Simulation summary

[r²SCAN] Li2HF in R-3m: proportion of the positive part of the thermal expansion coefficient α at 300 K cancelled by phonons with Grüneisen parameter γ < 0, from the r2SCAN functional = 0.0 %, Eα² at 300 K (Young's modulus E, mean linear CTE α from r2SCAN) = 156.1 J/(m³ K²)
[r²SCAN] KMgBS3 in P2_13: proportion of the positive part of the thermal expansion coefficient α at 300 K cancelled by phonons with Grüneisen parameter γ < 0, from the r2SCAN functional = 0.0 %